r2SCAN+rVV10 predicts that perovskite SrTiO3 with 4 Sr replaced by Ba in a supercell of 8 formula units (single SQS, relaxed to zero stress) (remark: not checked against measurements) has an energy measured from the phase-separated perovskites 0.5 SrTiO3 + 0.5 BaTiO3 of 21.4 meV per formula unit.